DFT results

crystal & system & method & remark & result \\
\hline
amorphous oxide of In and Zn in the atomic ratio 1:2 & O atom (neighbours Zn at 1.97 Å (which has 4 O), Zn at 2.03 Å (4 O), In at 2.05 Å (4 O), Zn at 2.05 Å (4 O)), defect-free quenched configuration #5, spectral broadening 1 eV, measured ZnO peak used as the energy calibration standard & LAK with a full core hole on r2SCAN geometries & such values missed their lab check; a learned potential made the glass & X-ray absorption onset E_onset at the O K edge (0.25 Mb criterion) 531.39 eV; normalized first moment of the O K-edge XAS spectrum over 528–548 eV 538.37 eV; 1st peak energy in O K-XANES (of 3 peaks) 534.3 eV; position of the 2nd of 3 oxygen K-edge absorption peaks 537.5 eV; photon energy at the 3rd of 3 O K-edge absorption maxima 539.5 eV \\
amorphous In-Ga oxide (In:Ga = 2:1) & O atom (neighbours Ga at 1.89 Å (which has 4 O), In at 2.11 Å (5 O), In at 2.21 Å (6 O), In at 2.41 Å (6 O)), defect-free, quenched sample 3, 1 eV broadening, energy scale calibrated to ZnO's measured peak & LAK with a full core hole on r2SCAN geometries & such values missed their lab check; a learned potential made the glass & X-ray absorption onset E_onset at the O K edge (0.25 Mb criterion) 531.31 eV; normalized first moment of the O K-edge XAS spectrum over 528–548 eV 538.64 eV; 1st peak energy in O K-XANES (of 3 peaks) 533.5 eV; position of the 2nd of 3 oxygen K-edge absorption peaks 535.8 eV; photon energy at the 3rd of 3 O K-edge absorption maxima 539.1 eV \\
amorphous oxide of Ga and Zn in the atomic ratio 1:1 & O atom (neighbours Ga at 1.83 Å (which has 4 O), Zn at 1.92 Å (3 O), Zn at 1.92 Å (4 O); 2.86 Å from the defect) at an O vacancy (charge 0; the missing O was bonded to 1 Ga and 2 Zn; nearest metals Ga at 1.5 Å, Zn at 1.6 Å, Zn at 1.7 Å, Zn at 3.5 Å and Zn at 3.6 Å), broadening width 1 eV, energies corrected to reproduce the experimental peak in ZnO & r2SCAN with half a core hole & such values missed their lab check; a learned potential made the glass & X-ray absorption onset E_onset at the O K edge (0.25 Mb criterion) 531.75 eV; normalized first moment of the O K-edge XAS spectrum over 528–548 eV 539.10 eV; 1st peak energy in O K-XANES (of 4 peaks) 534.9 eV; position of the 2nd of 4 oxygen K-edge absorption peaks 536.8 eV; photon energy at the 3rd of 4 O K-edge absorption maxima 541.1 eV; O K-edge XAS peak position (4th of 4 peaks) 544.6 eV \\
amorphous Ga-Zn oxide (Ga:Zn = 5:1) & O atom (neighbours Ga at 1.80 Å (which has 4 O), Ga at 1.81 Å (4 O); 3.35 Å from the defect) at an O vacancy (charge 0; the missing O was bonded to 3 Ga; nearest metals Ga at 1.5 Å, Ga at 1.7 Å, Ga at 2.4 Å, Ga at 3.1 Å and Ga at 3.4 Å), 1 eV broadening, energy scale calibrated to ZnO's measured peak & r2SCAN with a full core hole & such values missed their lab check; a learned potential made the glass & X-ray absorption onset E_onset at the O K edge (0.25 Mb criterion) 531.90 eV; normalized first moment of the O K-edge XAS spectrum over 528–548 eV 538.23 eV; 1st peak energy in O K-XANES (of 4 peaks) 534.4 eV; position of the 2nd of 4 oxygen K-edge absorption peaks 536.1 eV; photon energy at the 3rd of 4 O K-edge absorption maxima 538.2 eV; O K-edge XAS peak position (4th of 4 peaks) 545.6 eV \\
a-InGaZnO₄ model prepared by cooling at 3 K/ps & O atom (neighbours Ga at 1.87 Å (which has 4 O), Zn at 1.97 Å (4 O), Zn at 2.00 Å (4 O), In at 2.20 Å (6 O)), defect-free quenched configuration #7, spectral broadening 1 eV, measured ZnO peak used as the energy calibration standard & LAK with a full core hole on r2SCAN geometries & such values missed their lab check; a learned potential made the glass & X-ray absorption onset E_onset at the O K edge (0.25 Mb criterion) 532.83 eV; normalized first moment of the O K-edge XAS spectrum over 528–548 eV 538.55 eV; 1st peak energy in O K-XANES (of 3 peaks) 534.7 eV; position of the 2nd of 3 oxygen K-edge absorption peaks 537.6 eV; photon energy at the 3rd of 3 O K-edge absorption maxima 545.4 eV \\
a-InGaZnO (In:Ga:Zn = 3:1:1) & O atom (neighbours In at 2.12 Å (which has 5 O), In at 2.15 Å (5 O), In at 2.18 Å (6 O), In at 2.36 Å (6 O)), defect-free quenched configuration #5, spectral broadening 1 eV, measured ZnO peak used as the energy calibration standard & r2SCAN with half a core hole & such values missed their lab check; a learned potential made the glass & X-ray absorption onset E_onset at the O K edge (0.25 Mb criterion) 531.42 eV; normalized first moment of the O K-edge XAS spectrum over 528–548 eV 538.40 eV; 1st peak energy in O K-XANES (of 3 peaks) 533.1 eV; position of the 2nd of 3 oxygen K-edge absorption peaks 539.6 eV; photon energy at the 3rd of 3 O K-edge absorption maxima 546.1 eV \\
amorphous In-Ga-Zn oxide (In:Ga:Zn = 5:1:3) & O atom (neighbours Zn at 1.98 Å (which has 4 O), In at 2.19 Å (5 O), In at 2.30 Å (4 O), In at 2.34 Å (6 O); 3.65 Å from the defect) at an O vacancy (charge 0; the missing O was bonded to 2 In and 2 Zn; nearest metals Zn at 1.5 Å, In at 1.9 Å, In at 2.0 Å, Zn at 2.9 Å and Zn at 3.5 Å), 1 eV broadening, energy scale calibrated to ZnO's measured peak & r2SCAN with a full core hole & such values missed their lab check; a learned potential made the glass; the structure isn't a minimum in HSE06 & X-ray absorption onset E_onset at the O K edge (0.25 Mb criterion) 531.16 eV; normalized first moment of the O K-edge XAS spectrum over 528–548 eV 538.00 eV; 1st peak energy in O K-XANES (of 3 peaks) 532.6 eV; position of the 2nd of 3 oxygen K-edge absorption peaks 536.7 eV; photon energy at the 3rd of 3 O K-edge absorption maxima 543.5 eV \\
amorphous oxide of In and Ga in the atomic ratio 3:1 & O atom (neighbours Ga at 1.91 Å (which has 5 O), In at 2.07 Å (5 O), In at 2.17 Å (5 O); 2.17 Å from the defect) at an O vacancy (charge 0; the missing O was bonded to 3 In and 1 Ga; nearest metals In at 1.8 Å, In at 2.0 Å, Ga at 2.1 Å, In at 2.7 Å and Ga at 3.7 Å), broadening width 1 eV, energies corrected to reproduce the experimental peak in ZnO & r2SCAN with half a core hole & such values missed their lab check; a learned potential made the glass; it may ionize in a larger cell & X-ray absorption onset E_onset at the O K edge (0.25 Mb criterion) 530.89 eV; normalized first moment of the O K-edge XAS spectrum over 528–548 eV 538.32 eV; 1st peak energy in O K-XANES (of 2 peaks) 533.3 eV; position of the 2nd of 2 oxygen K-edge absorption peaks 540.8 eV \\
amorphous In-Ga-Zn oxide (In:Ga:Zn = 3:2:1) & mean spectrum of 64 random O atoms, defect-free, 1 eV broadening, energy scale calibrated to ZnO's measured peak & r2SCAN with a full core hole & such values missed their lab check; a learned potential made the glass & X-ray absorption onset E_onset at the O K edge (0.25 Mb criterion) 531.84 eV; normalized first moment of the O K-edge XAS spectrum over 528–548 eV 538.50 eV; position of the only O K-edge absorption peak 534.0 eV \\
a-InGaZnO (In:Ga:Zn = 1:4:1) & O atom (of a hydroxyl; neighbours Ga at 1.85 Å (which has 4 O), In at 2.11 Å (5 O); H at 1.020 Å; 1.02 Å from the defect) at interstitial H (charge +1; as a hydroxyl; nearest metals In at 2.4 Å, Ga at 2.5 Å, Ga at 2.6 Å, Ga at 2.8 Å and Ga at 3.0 Å), broadening width 1 eV, energies corrected to reproduce the experimental peak in ZnO & r2SCAN with half a core hole & such values missed their lab check; a learned potential made the glass & X-ray absorption onset E_onset at the O K edge (0.25 Mb criterion) 533.55 eV; normalized first moment of the O K-edge XAS spectrum over 528–548 eV 540.53 eV; 1st peak energy in O K-XANES (of 3 peaks) 536.4 eV; position of the 2nd of 3 oxygen K-edge absorption peaks 540.6 eV; photon energy at the 3rd of 3 O K-edge absorption maxima 543.1 eV \\
amorphous In-Ga-Zn oxide (In:Ga:Zn = 3:1:2) & O atom (neighbours Ga at 1.88 Å (which has 5 O), Zn at 2.07 Å (5 O), In at 2.08 Å (5 O), Zn at 2.27 Å (5 O); 3.16 Å from the defect) at an O vacancy (charge +2; the missing O was bonded to 3 In; nearest metals In at 2.5 Å, In at 2.6 Å, In at 3.0 Å, Zn at 3.2 Å and Zn at 3.4 Å), 1 eV broadening, energy scale calibrated to ZnO's measured peak & r2SCAN with a full core hole & such values missed their lab check; a learned potential made the glass & X-ray absorption onset E_onset at the O K edge (0.25 Mb criterion) 531.56 eV; normalized first moment of the O K-edge XAS spectrum over 528–548 eV 538.79 eV; 1st peak energy in O K-XANES (of 3 peaks) 534.7 eV; position of the 2nd of 3 oxygen K-edge absorption peaks 540.7 eV; photon energy at the 3rd of 3 O K-edge absorption maxima 545.8 eV \\
a-InGaZnO (In:Ga:Zn = 1:2:1) & O atom (neighbours Ga at 1.85 Å (which has 4 O), Ga at 2.08 Å (5 O), In at 2.12 Å (5 O); 2.16 Å from the defect) at an O vacancy (charge +2; the missing O was bonded to 1 In and 3 Ga; nearest metals In at 2.0 Å, Ga at 2.3 Å, Ga at 2.3 Å, Ga at 2.6 Å and Ga at 3.4 Å), broadening width 1 eV, energies corrected to reproduce the experimental peak in ZnO & LAK with a full core hole on r2SCAN geometries & such values missed their lab check; a learned potential made the glass; includes a lasting rearrangement of the glass & X-ray absorption onset E_onset at the O K edge (0.25 Mb criterion) 531.44 eV; normalized first moment of the O K-edge XAS spectrum over 528–548 eV 538.41 eV; 1st peak energy in O K-XANES (of 3 peaks) 534.2 eV; position of the 2nd of 3 oxygen K-edge absorption peaks 537.5 eV; photon energy at the 3rd of 3 O K-edge absorption maxima 546.7 eV \\
a-InGaZnO (In:Ga:Zn = 2:3:1) & O atom (neighbours Ga at 1.96 Å (which has 5 O), In at 2.05 Å (5 O), In at 2.09 Å (6 O)), defect-free quenched configuration #2, spectral broadening 1 eV, measured ZnO peak used as the energy calibration standard & LAK with a full core hole on r2SCAN geometries & such values missed their lab check; a learned potential made the glass & X-ray absorption onset E_onset at the O K edge (0.25 Mb criterion) 531.37 eV; normalized first moment of the O K-edge XAS spectrum over 528–548 eV 538.59 eV; 1st peak energy in O K-XANES (of 4 peaks) 532.6 eV; position of the 2nd of 4 oxygen K-edge absorption peaks 537.1 eV; photon energy at the 3rd of 4 O K-edge absorption maxima 539.8 eV; O K-edge XAS peak position (4th of 4 peaks) 546.0 eV \\
amorphous In-Ga-Zn oxide (In:Ga:Zn = 1:1:2) & O atom (of a hydroxyl; neighbours Zn at 2.03 Å (which has 4 O), Zn at 2.11 Å (5 O), In at 2.18 Å (6 O); H at 0.983 Å; 0.98 Å from the defect) at interstitial H (charge +1; as a hydroxyl; nearest metals In at 2.5 Å, Zn at 2.5 Å, Zn at 2.5 Å, Ga at 2.9 Å and In at 3.2 Å), 1 eV broadening, energy scale calibrated to ZnO's measured peak & LAK with a full core hole on r2SCAN geometries & such values missed their lab check; a learned potential made the glass & X-ray absorption onset E_onset at the O K edge (0.25 Mb criterion) 533.84 eV; normalized first moment of the O K-edge XAS spectrum over 528–548 eV 539.15 eV; position of the only O K-edge absorption peak 536.0 eV \\
amorphous oxide of In and Ga in the atomic ratio 1:5 & O atom (of a hydroxyl; neighbours Ga at 1.96 Å (which has 5 O), In at 2.13 Å (6 O); H at 0.989 Å; 0.99 Å from the defect) at interstitial H (charge +1; as a hydroxyl; nearest metals Ga at 2.5 Å, Ga at 2.6 Å, In at 2.7 Å, Ga at 3.2 Å and Ga at 3.4 Å), broadening width 1 eV, energies corrected to reproduce the experimental peak in ZnO & LAK with a full core hole on r2SCAN geometries & such values missed their lab check; a learned potential made the glass; includes a lasting rearrangement of the glass & X-ray absorption onset E_onset at the O K edge (0.25 Mb criterion) 533.45 eV; normalized first moment of the O K-edge XAS spectrum over 528–548 eV 539.83 eV; 1st peak energy in O K-XANES (of 2 peaks) 535.6 eV; position of the 2nd of 2 oxygen K-edge absorption peaks 539.9 eV \\
amorphous Ga-Zn oxide (Ga:Zn = 2:1) & O atom (of a hydroxyl; neighbours Ga at 1.92 Å (which has 4 O), Ga at 1.94 Å (5 O); H at 0.990 Å; 0.99 Å from the defect) at interstitial H (charge +1; as a hydroxyl; nearest metals Ga at 2.4 Å, Ga at 2.4 Å, Ga at 2.6 Å, Ga at 2.9 Å and Ga at 2.9 Å), 1 eV broadening, energy scale calibrated to ZnO's measured peak & r2SCAN with half a core hole & such values missed their lab check; a learned potential made the glass; includes a lasting rearrangement of the glass & X-ray absorption onset E_onset at the O K edge (0.25 Mb criterion) 534.36 eV; normalized first moment of the O K-edge XAS spectrum over 528–548 eV 540.42 eV; position of the only O K-edge absorption peak 540.7 eV \\
amorphous In-Zn oxide (In:Zn = 5:1) & O atom (neighbours In at 2.10 Å (which has 5 O), In at 2.14 Å (5 O), In at 2.20 Å (5 O), In at 2.55 Å (7 O)), defect-free, quenched sample 3, 1 eV broadening, energy scale calibrated to ZnO's measured peak & r2SCAN with a full core hole & such values missed their lab check; a learned potential made the glass & X-ray absorption onset E_onset at the O K edge (0.25 Mb criterion) 531.57 eV; normalized first moment of the O K-edge XAS spectrum over 528–548 eV 537.85 eV; 1st peak energy in O K-XANES (of 2 peaks) 533.2 eV; position of the 2nd of 2 oxygen K-edge absorption peaks 537.7 eV \\
amorphous oxide of In and Ga in the atomic ratio 1:2 & O atom (neighbours Ga at 1.90 Å (which has 5 O), Ga at 1.91 Å (5 O), In at 2.15 Å (5 O)), defect-free quenched configuration #5, spectral broadening 1 eV, measured ZnO peak used as the energy calibration standard & r2SCAN with a full core hole & such values missed their lab check; a learned potential made the glass & X-ray absorption onset E_onset at the O K edge (0.25 Mb criterion) 531.91 eV; normalized first moment of the O K-edge XAS spectrum over 528–548 eV 539.12 eV; 1st peak energy in O K-XANES (of 3 peaks) 534.0 eV; position of the 2nd of 3 oxygen K-edge absorption peaks 537.3 eV; photon energy at the 3rd of 3 O K-edge absorption maxima 540.9 eV \\
a-InGaZnO (In:Ga:Zn = 1:3:6) & O atom (neighbours Ga at 1.81 Å (which has 4 O), Zn at 1.90 Å (4 O), Zn at 1.97 Å (4 O); 2.46 Å from the defect) at an O vacancy (charge 0; the missing O was bonded to 2 Ga and 2 Zn; nearest metals Ga at 1.5 Å, Zn at 1.6 Å, Zn at 2.3 Å, Ga at 2.7 Å and Ga at 3.5 Å), broadening width 1 eV, energies corrected to reproduce the experimental peak in ZnO & r2SCAN with a full core hole & such values missed their lab check; a learned potential made the glass & X-ray absorption onset E_onset at the O K edge (0.25 Mb criterion) 531.84 eV; normalized first moment of the O K-edge XAS spectrum over 528–548 eV 538.59 eV; 1st peak energy in O K-XANES (of 4 peaks) 532.8 eV; position of the 2nd of 4 oxygen K-edge absorption peaks 535.3 eV; photon energy at the 3rd of 4 O K-edge absorption maxima 536.8 eV; O K-edge XAS peak position (4th of 4 peaks) 543.1 eV \\
a-InGaZnO (In:Ga:Zn = 2:1:3) & O atom (neighbours Ga at 1.88 Å (which has 4 O), Zn at 2.00 Å (4 O), In at 2.14 Å (5 O), In at 2.38 Å (6 O)), defect-free quenched configuration #7, spectral broadening 1 eV, measured ZnO peak used as the energy calibration standard & LAK with a full core hole on r2SCAN geometries & such values missed their lab check; a learned potential made the glass & X-ray absorption onset E_onset at the O K edge (0.25 Mb criterion) 532.16 eV; normalized first moment of the O K-edge XAS spectrum over 528–548 eV 538.26 eV; position of the only O K-edge absorption peak 537.0 eV \\
amorphous oxide of In and Zn in the atomic ratio 1:5 & O atom (of a hydroxyl; neighbours Zn at 2.00 Å (which has 5 O), Zn at 2.00 Å (4 O), Zn at 2.02 Å (4 O); H at 1.022 Å; 1.02 Å from the defect) at interstitial H (charge +1; as a hydroxyl; nearest metals Zn at 2.4 Å, Zn at 2.4 Å, Zn at 2.4 Å, Zn at 2.5 Å and Zn at 2.5 Å), broadening width 1 eV, energies corrected to reproduce the experimental peak in ZnO & r2SCAN with half a core hole & such values missed their lab check; a learned potential made the glass & X-ray absorption onset E_onset at the O K edge (0.25 Mb criterion) 533.67 eV; normalized first moment of the O K-edge XAS spectrum over 528–548 eV 540.44 eV; 1st peak energy in O K-XANES (of 2 peaks) 538.2 eV; position of the 2nd of 2 oxygen K-edge absorption peaks 541.3 eV \\
a-InGaZnO (In:Ga:Zn = 1:3:2) & O atom (neighbours Ga at 1.82 Å (which has 4 O), Zn at 2.04 Å (4 O), In at 2.07 Å (5 O)), defect-free quenched configuration #7, spectral broadening 1 eV, measured ZnO peak used as the energy calibration standard & r2SCAN with a full core hole & such values missed their lab check; a learned potential made the glass & X-ray absorption onset E_onset at the O K edge (0.25 Mb criterion) 531.67 eV; normalized first moment of the O K-edge XAS spectrum over 528–548 eV 538.60 eV; 1st peak energy in O K-XANES (of 4 peaks) 533.2 eV; position of the 2nd of 4 oxygen K-edge absorption peaks 537.1 eV; photon energy at the 3rd of 4 O K-edge absorption maxima 539.7 eV; O K-edge XAS peak position (4th of 4 peaks) 546.4 eV \\